Computed values

| compound | system | functional | remark | molybdenum–oxygen bond length [Å] | min. Mo-Mo bond distance [Å] | largest bonded Mo–Mo distance [Å] | surface–adsorbate Mo–C bond length [Å] | surface–adsorbate Mo–O bond length [Å] |
|---|---|---|---|---|---|---|---|---|
| p(2×1)-O/Mo(110) (0.5 ML, threefold hollow) | surface Mo atom (bonded to O and 10 Mo, and to C and O of the adsorbate; 1.1 Å below the adsorbate-free surface's top heavy atom; one of 3 alike) beside intact adsorbed tricarbonyl(1,3-cyclohexadiene)ruthenium, coverage 0.89 per nm² | r²SCAN+rVV10 | a bond of the surface opens | 2.03 | 2.67 | 3.23 | 2.23 | 2.30 |